First-principles data

Calculations on a C atom (in CH3; bonded to 3 H, and to Ge of the surface) of the adsorbed product of the step AlMe3 → AlMe2* + Me* on p(2×2) asymmetric-dimer reconstruction of clean Ge(100) (θ = 0.78 nm⁻²) with r2SCAN+rVV10 (remark: the product may have lower forms) yield a d(C–H) of 1.09 Å, an adsorbate–surface C–Ge bond length of 1.97 Å and a height above the topmost non-hydrogen atom of the adsorbate-free surface of 1.4 Å. With r2SCAN+rVV10, we obtain for a C atom (bonded to 3 H and C; C-C 1.53 Å) of intact adsorbed acetylacetone (enol) on hydroxylated (0001) slab of wurtzite ZnO (bridging OH: 5.6 nm⁻²) (θ = 0.92 nm⁻²) (remark: the slab has an unscreened polarization field; at best metastable, as a reacted form is lower; a bond of the surface opens) a d(C–H) of 1.09 Å and a height above the topmost non-hydrogen atom of the adsorbate-free surface of 2.7 Å. With r2SCAN+rVV10, we obtain for a C atom (in a molecule with no bond to the surface; bonded to 3 H and C; one of 2 alike) of intact adsorbed Ru(EtCp)2 on Ru(0001) with 1 ML of H in fcc sites (θ = 0.99 nm⁻²) a d(C–H) of 1.09 Å, a bond length d(C-C) of 1.53 Å and a height above the topmost non-hydrogen atom of the adsorbate-free surface of 4.0 Å. Calculations on a C atom (bonded to 3 H and C; 1.9 Å above the adsorbate-free surface's top heavy atom) of intact adsorbed ZnEt2 on surface-fluorinated (-111)-oriented monoclinic HfO2 (fluorine areal density 18.3 nm⁻²) (θ = 0.76 nm⁻²) with r2SCAN+rVV10 (remark: the surface is metastable, as it has a lower form; a bond of the surface opens) yield a d(C–H) of 1.09 Å and a bond length d(C-C) of 1.53 Å.